Simulation summary

interstitial-site C at the 64° asymmetric boundary joining (8 -9 1 12) and (3 2 -5 -18) grain surfaces in Ru (hcp), position 55 in the MLIP stability order of 106 sites (most stable = 1), coverage of 0.8 solute atoms per nm²; DFT (r2SCAN) (remark: not checked against measurements); impurity segregation energy from the most stable site in the ruthenium bulk (negative if the impurity is bound) -0.75 eV